At the SevenNet-0 (machine-learned potential) level, Ta7Pd (Pm-3) shows a Voigt–Reuss–Hill shear modulus of 51.06 GPa, a VRH Young's modulus of 142.0 GPa, a C11 of 295.7 GPa, a C12 of 177.9 GPa, a C44 of 46.41 GPa and a νH of 0.391.

According to PET-OMat-S (machine-learned potential), NiCoCu₆ (P6̄m2) has a Voigt–Reuss–Hill shear modulus of 57.94 GPa, a VRH Young's modulus of 154.7 GPa, a C11 of 249.8 GPa, a C12 of 133.5 GPa, a C13 of 90.67 GPa and a C33 of 275.7 GPa.

At the SevenNet-0 (machine-learned potential) level, CoNbSi (P6̄2m) (remark: doubtful: it relaxed to a cell whose proportions differ from the given one's by over 8%) shows a Voigt–Reuss–Hill shear modulus of 33.23 GPa, a VRH Young's modulus of 94.23 GPa, a C11 of 251.7 GPa, a C12 of 177.4 GPa, a C13 of 181.6 GPa and a C33 of 185.8 GPa.

At the PET-OMat-S (machine-learned potential) level, PdAgZnAl (F-43m) (on the lattice of PdAgZnIn) shows a Voigt–Reuss–Hill shear modulus of 17.69 GPa, a VRH Young's modulus of 48.34 GPa, a C11 of 69.79 GPa, a C12 of 55.71 GPa, a C44 of 32.18 GPa and a νH of 0.367.